DFT results

- O vacancy near the interfaces of HfO2 over SiO2 on Si(110), depth 0.3 Å in the amorphous SiO2, from interface 2 (the first interface between SiO2 and HfO2), site with 1 Hf + 1 Si neighbours: HSE06 hybrid DFT (remark: one site in one model; one charge is only metastable; includes a wider rearrangement of the stack; not converged with the cell's size; this method missed its lab check) transition level above valence band of Si (+2/0) 1.24 eV, transition level below conduction band of Si (+2/0) -0.12 eV, transition level above valence band of amorphous SiO2 (+2/0) 4.95 eV, transition level below conduction band of amorphous SiO2 (+2/0) 2.52 eV, transition level above valence band of amorphous HfO2 (+2/0) 4.10 eV, transition level below conduction band of amorphous HfO2 (+2/0) 1.46 eV